DFT results

half-Heusler HfPtGe, +0.8% uniaxial strain parallel to [001] | r²SCAN | directional harmonic mean hole mass ⟨1/mh*⟩⁻¹: 0.305 m₀ | energy relative to the unstrained structure: 0.501 meV/atom | uniaxial stress (+ tensile, − compressive): 1.050 GPa
wurtzite BAs | PBE | directional harmonic mean hole mass ⟨1/mh*⟩⁻¹: 0.299 m₀